Calculated properties

a-InZnO (In:Zn = 1:3), O atom (bonded to 1 In and 3 Zn; to 1 In and 2 Zn without the defect; 3.31 Å from the defect) at interstitial H (charge -1; as a hydroxyl; nearest metals Zn at 2.5 Å, Zn at 2.6 Å, Zn at 2.7 Å, Zn at 2.7 Å and Zn at 2.8 Å) / LAK on r²SCAN geometries (remark: such values missed their lab check; a learned potential made the glass; it may ionize in a larger cell; metals trap two of the electrons, and in HSE06 such forms are almost never as stable as charge +1; includes a lasting rearrangement of the glass) / quadrupole coupling C_Q of ¹⁷O -2.82 MHz
reaction Mo(PhEt)2* → Mo(cyclo[C(CHCH3)CHCHCHCHCH])(PhEt)* + H* on Mo(321) precovered with 9.0 NH per nm², 1.67 nm² cell, PhEt: ethylbenzene / r²SCAN+rVV10//rev-vdW-DF2 (remark: the same calculation in rev-vdW-DF2 missed its lab check on clean surfaces' barriers; the layer rearranges into a higher form than its reference, and a lower one may exist; the search may have missed a lower arrangement of the layer) / activation barrier from the adsorbed reactant 1.08 eV / energy of the transition state relative to the gas-phase reactant 0.22 eV
Ge-O bond breaking by F⁻(aq) in SiGe modeled as a GeH(SiH3)2-OH cluster, 1 M etchant, 3 more waters treated explicitly, associative channel / PBE0-D3(BJ)/SMD//B3LYP-D4 (remark: this method missed its lab check) / Gibbs energy of the reactant complex relative to the separated reactants (25 °C) 23.1 kJ/mol / Gibbs energy of the intermediate relative to the separated reactants (adduct, 25 °C) 49.7 kJ/mol / Gibbs energy of the product complex relative to the separated reactants (25 °C) 89.9 kJ/mol
Cu(P(CH3)3)(acac) adsorbed on Al-terminated θ-CuAl2(001) precovered with 16.4 H per nm², 1.83 nm² cell, acac: acetylacetonate / optB88-vdW//rev-vdW-DF2 (remark: the same calculation in rev-vdW-DF2 missed its lab check on clean surfaces; the surface itself rearranges; a bond is so stretched that an adsorbate may be little more than its pieces; the layer rearranges into a higher form than its reference, and a lower one may exist; an adsorbed state may be short-lived; it may split as it lands; may include a further rebuilding of the surface; the clean surface was searched harder than the layer) / change in adsorption energy from the clean surface (positive if weaker) 1.86 eV
zinc-blende GaP (F-43m), Cd on Ga's site next to Mg on Ga's site, charge -1, spin 1/2, about Cs symmetry, nucleus: Ga with 4 P at 2.30 to 2.37 Å, 2.3 Å from the atom with the most spin, mean of 2 alike / HSE06 (remark: the isotropic part lacks core polarization) / principal ⁶⁹Ga hyperfine value (smallest in size) -44.8 MHz / principal ⁶⁹Ga hyperfine value (middle in size) -45.2 MHz / principal ⁶⁹Ga hyperfine value (largest in size) -48.7 MHz
ferroelectric orthorhombic HfO2, N substitutional on O complexed with an interstitial H atom, charge -1, spin 1/2, on the O site with 3 Hf at a mean 2.10 Å, about C1 symmetry, nucleus: Hf with 7 O at 2.06 to 2.26 Å, with the most spin / r²SCAN on HSE06 geometries (remark: this charge is never the stable one; the electron may be partly the host's own) / net spin on the atom (in its Voronoi cell) 0.248 electrons
gas-phase reaction W(OH)Cl5 + H2O → W(OH)2Cl4 + HCl / ωB97M-V//ωB97X-D3(BJ) / Eckart tunneling factor at the highest transition state (100 °C) 1.5 / Eckart tunneling factor at the highest transition state (200 °C) 1.3 / Eckart tunneling factor at the highest transition state (300 °C) 1.2 / Eckart tunneling factor at the highest transition state (400 °C) 1.1
single Nb atom on freestanding pristine monolayer 1T-PtS2 / HSE06+rVV10 on r²SCAN+rVV10 geometries (remark: not checked against measurements; a trap on the path costs more to leave) / barrier to pass through the sheet from where it lands 1.99 eV
amorphous In-Ga-Zn oxide (In:Ga:Zn = 3:1:2), O atom (neighbours Ga at 1.94 Å (which has 4 O), In at 2.22 Å (5 O), In at 2.22 Å (5 O), In at 2.30 Å (6 O); 1.67 Å from the defect) at an O vacancy (charge +2; the missing O was bonded to 2 In, 1 Ga and 1 Zn; nearest metals In at 2.0 Å, Ga at 2.1 Å, In at 2.6 Å, Zn at 2.8 Å and Zn at 3.2 Å) / r2SCAN (remark: such values missed their lab check; a learned potential made the glass; includes a lasting rearrangement of the glass; the sign means little, as η is near 1) / quadrupole coupling C_Q of ¹⁷O 2.04 MHz / field-gradient asymmetry η 0.92
the aqueous cleavage of the Si-Ge bond of Si(GeH3)(OH)2-GeH3 (a cluster model of SiGe) by HF, no further explicit waters, etchant at 1 mol/L, an alternative to the lowest path found, dissociative path / LC-ωPBE-D3(BJ)/SMD//B3LYP-D4 (remark: this method missed its lab check; ωB97M-V's barriers for Ge and SiGe are far above those from measured etch rates) / Gibbs energy barrier at 25 °C (largest rise from the reactants or any minimum reached first) 170.7 kJ/mol
m-ZrO2, N substitutional on O complexed with a Nb substitutional on Zr, charge -1, spin 1/2, on the O site with 4 Zr at a mean 2.21 Å, about C1 symmetry, nucleus: O with 1 Nb at 2.03 Å and 2 Zr at 2.08 to 2.14 Å, 2.03 Å from the atom with the most spin / r²SCAN on HSE06 geometries (remark: in a test radical the isotropic part was over 25% off the all-electron value) / isotropic ¹⁷O hyperfine coupling a 0.14 MHz / axial ¹⁷O hyperfine coupling b (A∥ = a + 2b) -2.95 MHz
AlAs (F-43m, cubic), [211] tensile deformation with full transverse and shear relaxation / r2SCAN / transverse strain (along [01-1], at 15% tensile strain) -2.8 % / transverse strain (along [01-1], at 17.5% tensile strain) -2.9 % / transverse strain (along [01-1], at 20% tensile strain) -3.0 % / transverse strain (along [01-1], at 22.5% tensile strain) -2.9 %
the reaction Ru(C2H5)Cp(CO)2* → RuCp(CO)2* + C2H5* on Ru(10-15) precovered with 8.9 NH per nm², 1.69 nm² cell / rev-vdW-DF2 / Ru-C distance in the transition state (breaking bond) 2.80 Å / magnitude of the transition state's imaginary frequency (rigid slab) 208 cm-1 / net Bader charge on the adsorbate in the transition state -0.99 e / zero-point correction to the forward barrier -0.07 eV
pristine Cu(100), ordered monolayer of the sulfonic acid C6H6O3S (R-SO3H → RSO3* + ½ H2, R = phenyl), 2-molecule cell, 4.51 molecules/nm² / r²SCAN+rVV10 on rev-vdW-DF2 geometries (remark: not checked against measurements) / reaction energy per molecule (from the uncoated surface and the gas, negative if favourable) -2.02 eV / work function of the uncoated surface 4.65 eV
Rh(111)/w-Al0.67Sc0.33N(0001)/Rh(111) capacitor in short circuit, 8 cation planes thick, ordered alloy with zigzag chains of the rarer cation, fcc Rh strained to fit the film, abrupt single-domain model, polarized from bottom to top, with one N moved from the film's outermost layer into the electrode at the bottom interface, one per 83 Å², neutral cell / r²SCAN+rVV10 (remark: not checked against measurements) / energy to move that N into the electrode 2.59 eV / number of electrons that the defect gives the bottom electrode's own atoms (Bader) 0.71 / number of electrons that the defect gives the top electrode's own atoms (Bader) -0.03 / Bader charge of the moved N -0.84 e / depth of the moved N past the electrode's first metal plane 1.08 Å
Mo transport along the Σ9 (114)[1-10] symmetric tilt GB in bcc W / RPBE (remark: the same calculation in r2SCAN missed its lab check) / energy of the substitutional Mo above the most stable state of Mo there 0.00 eV / energy of the pair of substitutional Mo and a vacancy on W sites above the most stable state of Mo there 2.01 eV / energy of the Mo interstitial or interstitialcy above the most stable state of Mo there 1.68 eV
cubic diamond (C), substitutional Be impurity complexed with a C vacancy, charge -1, spin 1/2, about Cs symmetry, nucleus: Be with 3 C at 1.74 to 1.81 Å, part of the defect, 2.31 Å from the atom with the most spin / r²SCAN on HSE06 geometries / isotropic ⁹Be hyperfine coupling a 9.07 MHz / axial ⁹Be hyperfine coupling b (A∥ = a + 2b) -0.82 MHz / quadrupole coupling eQVzz/h of ⁹Be -0.60 MHz / net spin on the atom (in its Voronoi cell) -0.021 electrons
Ga2O3 (R-3c, rhombohedral), corundum structure, (0001)[1-100] shear, all other stress components relaxed / PBEsol (remark: the same calculation in r2SCAN missed its lab check) / ideal shear strength (first peak of the true stress) 9.54 GPa
α-cristobalite SiO2(101) with 4.9 Q³ silanols/nm², C atom (in C5H14OSbSeSi; bonded to 2 H, O and C) of the adsorbed product of the step O-Sb(OEt)2* + Se(SiMe3)2 → O-Sb(OEt)(Se(SiMe3))* + SiMe3(OEt) (earlier: Sb(OEt)3 binds at O-H and loses OEt as EtOH), coverage = 0.61/nm2 / r²SCAN ΔSCF on r²SCAN+rVV10 geometries (remark: its lab check passed, but had no case like this; the product may have lower forms; less sure, as electrons probably drifted into a level that the hole pulls down) / core-level C 1s binding energy (from the vacuum level of the adsorbate-free surface, calibrated to one measured line) 291.92 eV
pristine Ta(110), N atom (bonded to 2 C and Hf, and to Ta of the surface; one of 2 alike) of intact adsorbed HfCp(NMe2)3, coverage = 0.81/nm2 / r²SCAN+rVV10 (remark: partly dissociated, with a bond stretched by over 18%) / shortest bond length N-C 1.47 Å / longest bond length N-C 1.48 Å / bond length N-Hf 2.19 Å / bond length N-Ta (to the surface) 2.24 Å / height above the adsorbate-free surface's top heavy atom 2.6 Å
gas-phase dissociative electron attachment e⁻ + NbCl5(NMe3) → NbCl5⁻ + NMe3 / ωB97M-V//ωB97X-D3(BJ) (remark: not checked against measurements) / thermochemical threshold energy at 0 K -2.45 eV
Zn4SeS3 (P-43m, cubic), Re substitutional on Zn, atomically ordered alloy / HSE06 / emission width at 300 K (electron capture at charge +2) 0.30 eV
gaseous Rh(NH2)2Cl3 / ωB97X-D3(BJ) / dipole moment 4.06 D
CCCC(CF2)O* → CCCC(CF)O* + F* step on a η2-CuAl(001) slab with Al/Cu termination, Miller indices referred to axes b < c < a / harmonic transition-state theory on rev-vdW-DF2 (remark: this method missed its lab check on barriers; the surface itself rearranges; the saddle has no imaginary mode on a rigid slab; the saddle is mainly another motion than the bond's breaking) / log10 of the backward rate constant in s⁻¹ (300 °C, per site at unit coverages) -4.1
cubic Y2O3, Al substitutional on Y complexed with an Al substitutional on Y, charge +1, spin 1/2, on the Y site with 6 O at a mean 2.28 Å and the Y site with 6 O at a mean 2.28 Å, about C1 symmetry, nucleus: O with 1 Al at 1.97 Å and 2 Y at 2.50 to 2.52 Å, with the most spin / HSE06 (remark: a lower, rearranged state exists) / principal ¹⁷O hyperfine value (smallest in size) 75.5 MHz / principal ¹⁷O hyperfine value (middle in size) 75.7 MHz / principal ¹⁷O hyperfine value (largest in size) -297 MHz / core-polarization part of the isotropic ¹⁷O hyperfine coupling 107 MHz
Al2SiO5 on GaN(0001), Ga atom (bonded to 3 N at 1.90 to 1.94 Å and 1 S at 2.25 Å; bonded to the added S; 1.6 Å into the GaN from the interface at the N face (000-1) of GaN) at an N dangling bond (backed by three Ga) with S in place of the N (charge 0; 0.6 Å into the GaN from the interface at the N face (000-1) of GaN) in a stack / HSE06 (remark: one small model of the interface) / intrinsic-atomic-orbital (IAO) charge of Ga (ground state) 0.74 e
Mo2N (I41/amd, tetragonal), suspended (100)-oriented film, 0.21 nm in thickness,, 1-atomic-layer slab, [001] transport direction, 300 K / PBEsol on rescaled r²SCAN geometries (remark: not checked against measurements) / ballistic conductance per width (Fermi level shifted by -0.2 eV) 2.77 G₀/nm / ballistic conductance per width (Fermi level shifted by -0.1 eV) 2.59 G₀/nm / ballistic conductance per width (Fermi level shifted by +0.1 eV) 2.15 G₀/nm / ballistic conductance per width (Fermi level shifted by +0.2 eV) 1.77 G₀/nm
pristine Ir(111), C atom (bonded to 2 H, N and C; one of 2 alike) of intact adsorbed HNEt2, coverage = 0.98/nm2 / PBEsol ΔSCF on r²SCAN+rVV10 geometries (remark: not checked against measurements) / core-level C 1s binding-energy shift (relative to C bonded to 2 H, N and C in gaseous HNEt2, after adding the adsorbate-free surface's work function) -0.33 eV
x = 1.75 composition of a-SiOₓ modeled by Si40O70, one He atom, at one cell's bottleneck, in a ring of 7 Si and 7 O atoms, centred 2.07 Å from the nearest atom of the undisturbed glass, closest contact He to O 2.28 Å / r²SCAN on r²SCAN+rVV10 geometries (remark: not checked against measurements; the glass is a bond-switching model; a structure isn't fully relaxed) / barrier to diffusion (highest point of the easiest path through the glass, relative to the lowest site) 0.42 eV
CuAu-I ordered GaInAs2 (P-4m2, tetragonal), Ta substitutional on Ga, spin-polarized, total moment 0 μB at charge state +2 and 1 μB at charge state +1 / HSE06 (remark: such values missed their lab check) / emission width at 0 K (electron capture at charge +2) 0.12 eV
reaction Ni(CH3CH(CH3)NC(CH3)NC(CH3)CH3)(iPr-amd)* → Ni(iPr-amd)* + CH3CH(CH3)NC(CH3)NC(CH3)CH3* on Al-terminated NiAl(100), iPr-amd: N,N'-diisopropylacetamidinate / rev-vdW-DF2 (remark: this method puts whole depositions too far uphill) / reaction energy (each species adsorbed separately) -1.29 eV
bare Pd(111) following oxygen adsorption, 1.3 × 10¹⁴ cm⁻² O added, 0.79 nm² supercell / r²SCAN+rVV10 (remark: its electronic state is in doubt; r2SCAN+rVV10's magnetism here may be an artefact; this method missed its lab check on level shifts) / work function 5.45 eV / change in work function from the unmodified surface 0.19 eV